Compound & Symmetry & System & Theory & Result \\
\hline
CaNiCuP2 & I-4m2 & - & r²SCAN & cell volume per atom 14.6 Å^3/atom \\
Pd2TeCl2 & Ibam, orthorhombic & - & PBE & theoretical density 4.70 g/cm3; decomposition energy ΔEd (compound minus competing phases) 9 meV atom⁻¹; E_coh 3.01 eV atom⁻¹ \\
lithium antimonide (Li2Sb) & Pmmn, orthorhombic & wavelength: 555, thickness: 10 & PBEsol & minimum plasma frequency over polarization directions 0.85 eV; middle principal plasma frequency normalised by the highest 0.35; reflectance R at λ = 555 nm 37 %; localized surface plasmon resonance quality factor −ε1/ε2 at 555 nm 0.00; L* 69; CIELAB a* 9 \\
AlB2-type VB2 & P6/mmm, hexagonal & - & time-dependent r2SCAN & main EELS peak energy (TDDFT) 25.6 eV \\
Ge3Si2O9 & C2 & - & r2SCAN+rVV10 & calculated minimum direct band gap 4.10 eV \\
intermetallic TiNbCu2Ga4 & I4/mmm, tetragonal & - & PBEsol & electrical resistivity of a square nanowire 8 nm wide at 300 K 24.6 micro-ohm cm \\
intermetallic ScMgPtGa & F-43m, cubic & - & PBE & E_form -0.70 eV atom⁻¹ \\
ZrGeF6 & R3, rhombohedral & - & r²SCAN & B0 11 GPa \\